r2SCAN predicts that tetragonal Al2CuV (space group P4/mmm) has a spectral reflectance R(λ) at 450 nm of 48 %, a spectral reflectance R(λ) at 550 nm of 47 %, a spectral reflectance R(λ) at 633 nm of 48 % and a spectral reflectance R(λ) at 650 nm of 48 %.

r2SCAN predicts that tetragonal Ga4PdSr2Zn3 (space group P-4m2) has a spectral reflectance R(λ) at 450 nm of 50 %, a spectral reflectance R(λ) at 550 nm of 63 %, a spectral reflectance R(λ) at 633 nm of 70 % and a spectral reflectance R(λ) at 650 nm of 71 %.

r2SCAN gives monoclinic Ni2TeTh2 (space group C2/m) a spectral reflectance R(λ) at 450 nm of 44 %, a spectral reflectance R(λ) at 550 nm of 42 %, a spectral reflectance R(λ) at 633 nm of 41 % and a spectral reflectance R(λ) at 650 nm of 41 %.

r2SCAN gives orthorhombic B3NiTa (space group Cmcm) a spectral reflectance R(λ) at 450 nm of 50 %, a spectral reflectance R(λ) at 550 nm of 54 %, a spectral reflectance R(λ) at 633 nm of 53 % and a spectral reflectance R(λ) at 650 nm of 53 %.

r2SCAN gives hexagonal Al2CaPd3 (space group P6/mmm) a spectral reflectance R(λ) at 450 nm of 55 %, a spectral reflectance R(λ) at 550 nm of 71 %, a spectral reflectance R(λ) at 633 nm of 74 % and a spectral reflectance R(λ) at 650 nm of 74 %.

r2SCAN gives Ca4In2Ga (space group R-3m) a spectral reflectance R(λ) at 450 nm of 55 %, a spectral reflectance R(λ) at 550 nm of 58 %, a spectral reflectance R(λ) at 633 nm of 64 % and a spectral reflectance R(λ) at 650 nm of 64 %.

r2SCAN predicts that NpCuPO (space group P4/nmm) has a spectral reflectance R(λ) at 450 nm of 33 %, a spectral reflectance R(λ) at 550 nm of 39 %, a spectral reflectance R(λ) at 633 nm of 44 % and a spectral reflectance R(λ) at 650 nm of 45 %.

r2SCAN gives C2SiTi3 MAX phase a spectral reflectance R(λ) at 450 nm of 49 %, a spectral reflectance R(λ) at 550 nm of 51 %, a spectral reflectance R(λ) at 633 nm of 52 % and a spectral reflectance R(λ) at 650 nm of 53 %.

r2SCAN gives rhombohedral Al8NbSc3 (space group R3m) a spectral reflectance R(λ) at 450 nm of 56 %, a spectral reflectance R(λ) at 550 nm of 59 %, a spectral reflectance R(λ) at 633 nm of 60 % and a spectral reflectance R(λ) at 650 nm of 60 %.

r2SCAN gives C1b MnNiSb a spectral reflectance R(λ) at 450 nm of 44 %, a spectral reflectance R(λ) at 550 nm of 39 %, a spectral reflectance R(λ) at 633 nm of 36 % and a spectral reflectance R(λ) at 650 nm of 36 %.

r2SCAN predicts that tetragonal Al8Fe4Th (space group I4/mmm) has a spectral reflectance R(λ) at 450 nm of 53 %, a spectral reflectance R(λ) at 550 nm of 54 %, a spectral reflectance R(λ) at 633 nm of 55 % and a spectral reflectance R(λ) at 650 nm of 55 %.

r2SCAN gives monoclinic Ir2Sr3Zn4 (space group C2/m) a spectral reflectance R(λ) at 450 nm of 53 %, a spectral reflectance R(λ) at 550 nm of 53 %, a spectral reflectance R(λ) at 633 nm of 53 % and a spectral reflectance R(λ) at 650 nm of 54 %.

r2SCAN gives tetragonal Au2Mg4Y (space group P4_2/mnm) a spectral reflectance R(λ) at 450 nm of 61 %, a spectral reflectance R(λ) at 550 nm of 72 %, a spectral reflectance R(λ) at 633 nm of 76 % and a spectral reflectance R(λ) at 650 nm of 76 %.

r2SCAN predicts that orthorhombic HfPt3Sc2 (space group Immm) has a spectral reflectance R(λ) at 450 nm of 46 %, a spectral reflectance R(λ) at 550 nm of 52 %, a spectral reflectance R(λ) at 633 nm of 55 % and a spectral reflectance R(λ) at 650 nm of 56 %.

r2SCAN gives rhombohedral S8ZnZr4 (space group R-3m) a spectral reflectance R(λ) at 450 nm of 39 %, a spectral reflectance R(λ) at 550 nm of 30 %, a spectral reflectance R(λ) at 633 nm of 22 % and a spectral reflectance R(λ) at 650 nm of 22 %.

r2SCAN gives Hf2Pd3Zn2 (space group C2/m) a spectral reflectance R(λ) at 450 nm of 38 %, a spectral reflectance R(λ) at 550 nm of 48 %, a spectral reflectance R(λ) at 633 nm of 56 % and a spectral reflectance R(λ) at 650 nm of 57 %.

r2SCAN predicts that monoclinic GaIr4Y4 (space group C2/m) has a spectral reflectance R(λ) at 450 nm of 50 %, a spectral reflectance R(λ) at 550 nm of 51 %, a spectral reflectance R(λ) at 633 nm of 54 % and a spectral reflectance R(λ) at 650 nm of 55 %.

r2SCAN gives FeSi-type CrSi a spectral reflectance R(λ) at 450 nm of 48 %, a spectral reflectance R(λ) at 550 nm of 48 %, a spectral reflectance R(λ) at 633 nm of 48 % and a spectral reflectance R(λ) at 650 nm of 48 %.

r2SCAN predicts that monoclinic P2Pd8Sr (space group C2/m) has a spectral reflectance R(λ) at 450 nm of 53 %, a spectral reflectance R(λ) at 550 nm of 56 %, a spectral reflectance R(λ) at 633 nm of 57 % and a spectral reflectance R(λ) at 650 nm of 57 %.

r2SCAN gives Cu5Zn4Ga (space group P4/mmm) a spectral reflectance R(λ) at 450 nm of 57 %, a spectral reflectance R(λ) at 550 nm of 57 %, a spectral reflectance R(λ) at 633 nm of 64 % and a spectral reflectance R(λ) at 650 nm of 70 %.

r2SCAN predicts that RhPt3 (space group Pm-3m) has a spectral reflectance R(λ) at 450 nm of 73 %, a spectral reflectance R(λ) at 550 nm of 75 %, a spectral reflectance R(λ) at 633 nm of 76 % and a spectral reflectance R(λ) at 650 nm of 76 %.

r2SCAN predicts that orthorhombic Au4In2SbSn (space group Fmmm) has a spectral reflectance R(λ) at 450 nm of 84 %, a spectral reflectance R(λ) at 550 nm of 83 %, a spectral reflectance R(λ) at 633 nm of 79 % and a spectral reflectance R(λ) at 650 nm of 78 %.

r2SCAN+rVV10 predicts that Sr2CaN (space group Immm) has a spectral reflectance R(λ) at 450 nm of 23 %, a spectral reflectance R(λ) at 550 nm of 21 %, a spectral reflectance R(λ) at 633 nm of 20 % and a spectral reflectance R(λ) at 650 nm of 21 %.

r2SCAN predicts that rhombohedral Ga2Y2Zn15 (space group R-3m) has a spectral reflectance R(λ) at 450 nm of 70 %, a spectral reflectance R(λ) at 550 nm of 64 %, a spectral reflectance R(λ) at 633 nm of 62 % and a spectral reflectance R(λ) at 650 nm of 61 %.

r2SCAN gives NbWB2 (space group Pmc21) a spectral reflectance R(λ) at 450 nm of 49 %, a spectral reflectance R(λ) at 550 nm of 51 %, a spectral reflectance R(λ) at 633 nm of 53 % and a spectral reflectance R(λ) at 650 nm of 54 %.

r2SCAN gives tetragonal HfMgPt4Zn2 (space group P4/mmm) a spectral reflectance R(λ) at 450 nm of 49 %, a spectral reflectance R(λ) at 550 nm of 53 %, a spectral reflectance R(λ) at 633 nm of 57 % and a spectral reflectance R(λ) at 650 nm of 59 %.

r2SCAN gives tetragonal Mo2Rh9Zn (space group P4/mmm) a spectral reflectance R(λ) at 450 nm of 73 %, a spectral reflectance R(λ) at 550 nm of 75 %, a spectral reflectance R(λ) at 633 nm of 72 % and a spectral reflectance R(λ) at 650 nm of 71 %.

r2SCAN gives rhombohedral Li2PaPt2 (space group R-3m) a spectral reflectance R(λ) at 450 nm of 53 %, a spectral reflectance R(λ) at 550 nm of 51 %, a spectral reflectance R(λ) at 633 nm of 49 % and a spectral reflectance R(λ) at 650 nm of 50 %.

r2SCAN gives monoclinic Ag3Mg2Zn2 (space group C2/m) a spectral reflectance R(λ) at 450 nm of 72 %, a spectral reflectance R(λ) at 550 nm of 67 %, a spectral reflectance R(λ) at 633 nm of 65 % and a spectral reflectance R(λ) at 650 nm of 65 %.

r2SCAN predicts that orthorhombic CrMo3 (space group Cmmm) has a spectral reflectance R(λ) at 450 nm of 58 %, a spectral reflectance R(λ) at 550 nm of 58 %, a spectral reflectance R(λ) at 633 nm of 61 % and a spectral reflectance R(λ) at 650 nm of 61 %.

r2SCAN gives tetragonal Al3Pd2Ti (space group P4/mmm) a spectral reflectance R(λ) at 450 nm of 42 %, a spectral reflectance R(λ) at 550 nm of 54 %, a spectral reflectance R(λ) at 633 nm of 57 % and a spectral reflectance R(λ) at 650 nm of 59 %.

r2SCAN gives hexagonal AlAuMn (space group P6_3/mmc) a spectral reflectance R(λ) at 450 nm of 56 %, a spectral reflectance R(λ) at 550 nm of 53 %, a spectral reflectance R(λ) at 633 nm of 52 % and a spectral reflectance R(λ) at 650 nm of 52 %.